Simulation summary

Compound & Space group & Theory & Remark & Result \\
\hline
Sr$_{2}$Sn$_{4}$Te$_{5}$S & C2/m, monoclinic & mBEEF & - & average volume per atom 33 Å³ per atom \\
Ir$_{2}$ZnSi & P4/mmm, tetragonal & DFT (PBEsol) & doubtful & mean Fermi speed 5.993 10⁵ m/s; ρ$_{0λ}$ along c 8.336 10⁻¹⁶ Ω m² \\